Calculated properties

Q: What does BLYP give for InAl2N3 (P3m1, #156) (P = 3 GPa)?
A: The atomic volume is 12.6 Å³ per atom.

Task: estimate the r²SCAN result for Rh2NiSb (I4/mmm).
Answer: atomic volume 14.4 Å³ per atom